Computed values

Formula  Case  Method  Remark  Distance from N to its nearest bonded C neighbour [angstrom]  Largest bonded N–C distance [angstrom]  Bond length d(N-Si) [angstrom]  Bond length between adsorbate N and surface Si [angstrom]  Height z (z = 0 at the top heavy atom of the adsorbate-free surface) [angstrom]
dried non-crystalline SiO2 with strained, surface-exposed Si and free OH at an areal density of 1.4 nm⁻²  N atom (bonded to 2 C and Si, and to Si of the surface) of intact adsorbed SiMe2(NMe2)2, coverage 0.69 per nm²  r2SCAN+rVV10  one small patch, and a learned potential made the glass; the surface is metastable, as it has a lower form  1.50  1.51  1.87  1.95  0.4